Task: estimate the r²SCAN result for cubic Pd1 U1 Zn4 [F-43m, No. 216].
Answer: magnetic moment 0.55 μB/atom

Q: What does HSE give for monoclinic Ba1 Gd2 S3 [C2/m, No. 12]?
A: The magnetic moment is 0.00 μB/atom.